Calculated properties

1. indium gallium oxide (amorphous, 1 In per 1 Ga), O atom (bonded to 2 In and 1 Ga; 3.75 Å from the defect) at an O vacancy (charge +2; the missing O was bonded to 3 In and 1 Ga; nearest metals In at 2.1 Å, Ga at 2.2 Å, In at 2.3 Å, In at 2.6 Å and Ga at 3.4 Å): r²SCAN (remark: such values missed their lab check; a learned potential made the glass) quadrupole coupling C_Q of ¹⁷O 4.41 MHz, field-gradient asymmetry η 0.64
2. ZrCl4 adsorbed on Si(111), with one OH on each top Si atom, coverage 0.87 per nm², intact: r2SCAN+rVV10 (remark: an idealized termination; at best metastable, as a reacted form is lower in r2SCAN+rVV10; some Bader basins are ill defined) net Bader charge on the adsorbate -0.04 e
3. CO₂/Ta(110), clean surface, adsorbed without dissociation, 0.81/nm²: r2SCAN+rVV10 (remark: at best metastable, as a reacted form is lower in r2SCAN+rVV10) net Bader charge on the adsorbate -1.86 e, work function change on adsorption -0.02 eV
4. formation of W(s), N₂(g), 2 HCl(g) and 2 H₂O(g) from WO₂Cl₂(g) and 2 NH₃(g): r2SCAN+rVV10//rev-vdW-DF2 (remark: this method missed its lab check, putting depositions too far uphill) electronic reaction energy 2.54 eV, reaction free energy with each gas at 1 bar (200 °C) 1.06 eV, reaction free energy with each gas at 1 bar (300 °C) 0.81 eV, reaction free energy with each gas at 1 bar (400 °C) 0.55 eV
5. Bi-doped Σ11 (332)[11̄0] symmetric tilt grain boundary in bcc Mo, solute on the Mo site 3.8 Å away from the interface plane, boundary area of 0.93 nm² per solute atom: r²SCAN (remark: this method missed its lab check) segregation energy from a substitutional site in bulk Mo (negative if bound) -0.47 eV
6. 4H-SiC(0001) slab whose top Si atoms each carry one OH, ordered monolayer of the silanetriol C2H8O3Si (O-H* + R-Si(OH)3 → O-Si(OH)2R* + H2O, R = ethyl), surface density 4.88 molecules per nm², 2 in each cell: optB88-vdW on rev-vdW-DF2 geometries (remark: this kind of calculation missed its lab check; on the hexagonally stacked one of this polytype's two terraces; such changes were mostly too negative; the silanes aren't cross-linked; the uncoated slab has two close forms, which differ in work function) change in work function on coating (the step in the vacuum level, with no band bending) -0.17 eV
7. GaN (gallium nitride), interstitial Be paired with a B dopant on a Ga site, charge +1, spin 1/2, about Cs symmetry, nucleus: Ga with 4 N at 1.91 to 2.11 Å and 1 Be at 2.54 Å, 3.45 Å from the atom with the most spin, mean of 2 alike: PBEsol on HSE06 geometries (remark: this charge is never the stable one; the isotropic part lacks core polarization) isotropic ⁶⁹Ga hyperfine coupling a 43.9 MHz, axial ⁶⁹Ga hyperfine coupling b (A∥ = a + 2b) 1.87 MHz
8. glassy As₂Se₃, one H2 molecule, diffusion bottleneck in a single cell, its center 1.52 Å from the closest atom of the guest-free glass, closest contact d(H–Se) = 2.63 Å: rev-vdW-DF2 on r2SCAN+rVV10 geometries (remark: not checked against measurements; a learned potential made the glass) barrier to permeation (highest point of the easiest path through the glass, relative to the free gas) 0.29 eV, barrier to diffusion (highest point of the easiest path through the glass, relative to the lowest site) 0.38 eV